First-principles data

Crystal & Symmetry & expt. & Functional & Remark & Result \\
\hline
MnCaO$_{3}$ & Pnma & ordered moment = 2.7 μB (perovskite, for Mn, 97% of Mn as Mn4+) & r2SCAN+U+rVV10 & - & maximum local magnetic moment 2.53 μ_B; J$_{s}$ 0.00 T; ferromagnetic stabilization energy relative to the lowest competing magnetic order -22 meV per magnetic atom \\
Mn$_{2}$GeS$_{4}$ & Pnma & ordered moment = 4.7 μB (orthorhombic, for Mn, 4.2 K) & DFT-r2SCAN & - & maximum local magnetic moment 4.34 μ_B; J$_{s}$ 0.00 T; ferromagnetic stabilization energy relative to the lowest competing magnetic order -65 meV per magnetic atom \\
TbMn2Ge2 & #139 & ordered moment = 7.8 μB (for Tb) & DFT-r2SCAN & 4f moments left out & maximum local magnetic moment 3.53 μ_B; J$_{s}$ 0.00 T; spin polarization ratio at the Fermi energy (absolute value) 0.00 %; ferromagnetic stabilization energy relative to the lowest competing magnetic order -59 meV per magnetic atom \\
AlCo$_{6}$Fe$_{5}$ & Immm & - & DFT-r2SCAN & - & maximum local magnetic moment 3.10 μ_B; J$_{s}$ 2.11 T; spin polarization ratio at the Fermi energy (absolute value) 48 %; ferromagnetic stabilization energy relative to the lowest competing magnetic order 194 meV per magnetic atom \\
1T-VCl$_{2}$ & P-3m1 & - & r2SCAN+rVV10 & - & maximum local magnetic moment 2.42 μ_B; J$_{s}$ 0.00 T; ferromagnetic stabilization energy relative to the lowest competing magnetic order -57 meV per magnetic atom \\
K2Cu3Ge5O14 & P-1 & - & r2SCAN+U+rVV10 & - & maximum local magnetic moment 0.71 μ_B; J$_{s}$ 0.00 T; ferromagnetic stabilization energy relative to the lowest competing magnetic order -2 meV per magnetic atom \\
ScV5Ge5 & C2/m & - & DFT-r2SCAN & the magnetic order is undecided & maximum local magnetic moment 1.80 μ_B; J$_{s}$ 0.06 T; spin polarization ratio at the Fermi energy (absolute value) 3 % \\
IrTi$_{5}$ & Cmmm & - & DFT-r2SCAN & - & maximum local magnetic moment 1.00 μ_B; J$_{s}$ 0.00 T; spin polarization ratio at the Fermi energy (absolute value) 0.00 %; ferromagnetic stabilization energy relative to the lowest competing magnetic order -21 meV per magnetic atom \\
Fe$_{6}$Si$_{2}$B & P-62m & - & DFT-r2SCAN & - & maximum local magnetic moment 2.45 μ_B; J$_{s}$ 1.61 T; spin polarization ratio at the Fermi energy (absolute value) 47 %; ferromagnetic stabilization energy relative to the lowest competing magnetic order 60 meV per magnetic atom \\
Zr$_{2}$AsO$_{2}$ & I4/mmm & - & DFT-r2SCAN & - & maximum local magnetic moment 0.15 μ_B; J$_{s}$ 0.00 T; ferromagnetic stabilization energy relative to the lowest competing magnetic order -16 meV per magnetic atom \\
V$_{2}$CoS$_{4}$ & C2/m & - & DFT-r2SCAN & - & maximum local magnetic moment 2.25 μ_B; J$_{s}$ 0.10 T; spin polarization ratio at the Fermi energy (absolute value) 100 %; ferromagnetic stabilization energy relative to the lowest competing magnetic order -49 meV per magnetic atom \\
Fe$_{2}$ScB$_{2}$ & Cmmm & - & DFT-r2SCAN & - & maximum local magnetic moment 1.77 μ_B; J$_{s}$ 0.00 T; spin polarization ratio at the Fermi energy (absolute value) 0.00 %; ferromagnetic stabilization energy relative to the lowest competing magnetic order -41 meV per magnetic atom \\
NiTe$_{2}$O$_{5}$ & Pnma & - & r2SCANh & - & maximum local magnetic moment 1.70 μ_B; J$_{s}$ 0.00 T; ferromagnetic stabilization energy relative to the lowest competing magnetic order -4 meV per magnetic atom \\
WMnPb$_{2}$O$_{6}$ & Fm-3m & - & r2SCAN+U & - & maximum local magnetic moment 4.19 μ_B; J$_{s}$ 0.00 T; ferromagnetic stabilization energy relative to the lowest competing magnetic order -10 meV per magnetic atom \\
TiNi$_{4}$GeO$_{8}$ & R3m & - & r2SCAN+U & - & maximum local magnetic moment 1.65 μ_B; J$_{s}$ 0.00 T; ferromagnetic stabilization energy relative to the lowest competing magnetic order -21.6 meV per magnetic atom \\
NpPd7 & Fm-3m & - & DFT-PBEsol & - & maximum local magnetic moment 2.78 μ_B; J$_{s}$ 0.26 T; spin polarization ratio at the Fermi energy (absolute value) 80 %; ferromagnetic stabilization energy relative to the lowest competing magnetic order 32 meV per magnetic atom \\
Ta$_{4}$GdO$_{12}$ & Pm & - & DFT-r2SCAN & the magnetic order is undecided & maximum local magnetic moment 6.87 μ_B; J$_{s}$ 0.40 T; ferromagnetic stabilization energy relative to the lowest competing magnetic order 0.0 meV per magnetic atom \\
Co$_{3}$Fe$_{2}$Ge & P-3m1 & - & DFT-r2SCAN & - & maximum local magnetic moment 3.13 μ_B; J$_{s}$ 1.84 T; spin polarization ratio at the Fermi energy (absolute value) 69 %; ferromagnetic stabilization energy relative to the lowest competing magnetic order 99 meV per magnetic atom \\
Co$_{4}$VTi$_{5}$ & P4/mmm & - & DFT-r2SCAN & - & maximum local magnetic moment 1.42 μ_B; J$_{s}$ 0.11 T; spin polarization ratio at the Fermi energy (absolute value) 48 % \\
La$_{3}$CSb & P6$_{3}$/mmc & - & DFT-r2SCAN & - & maximum local magnetic moment 0.09 μ_B; J$_{s}$ 0.09 T; spin polarization ratio at the Fermi energy (absolute value) 2 % \\
Ti$_{4}$NiS$_{8}$ & C2/m & - & DFT-r2SCAN & - & maximum local magnetic moment 0.98 μ_B; J$_{s}$ 0.00 T; spin polarization ratio at the Fermi energy (absolute value) 0.00 %; ferromagnetic stabilization energy relative to the lowest competing magnetic order -7 meV per magnetic atom \\
SrFePO$_{4}$F$_{2}$ & P2$_{1}$/c & - & r2SCAN+U & - & maximum local magnetic moment 4.06 μ_B; J$_{s}$ 0.00 T; ferromagnetic stabilization energy relative to the lowest competing magnetic order -28 meV per magnetic atom \\
Zn$_{2}$Ti$_{3}$O & P4$_{1}$32 & - & r2SCAN+rVV10 & the magnetic order is undecided & maximum local magnetic moment 0.30 μ_B; J$_{s}$ 0.22 T; spin polarization ratio at the Fermi energy (absolute value) 39 %; ferromagnetic stabilization energy relative to the lowest competing magnetic order 2 meV per magnetic atom \\
CoErC & P4$_{2}$/mmc & - & DFT-r2SCAN & 4f moments left out & maximum local magnetic moment 1.31 μ_B; J$_{s}$ 0.00 T; spin polarization ratio at the Fermi energy (absolute value) 0.00 %; ferromagnetic stabilization energy relative to the lowest competing magnetic order -61 meV per magnetic atom \\